First-principles data

zinc-blende BN, Cu substitutional on B, charge 0, spin 1, about C2v symmetry, nucleus: B with 4 N at 1.54 to 1.57 Å, 2.59 Å from the atom with the most spin, mean of 2 alike / PBEsol on HSE06 geometries / isotropic ¹¹B hyperfine coupling a -2.81 MHz / axial ¹¹B hyperfine coupling b (A∥ = a + 2b) 1.09 MHz / quadrupole coupling eQVzz/h of ¹¹B -0.19 MHz / net spin on the atom (in its Voronoi cell) 0.005 electrons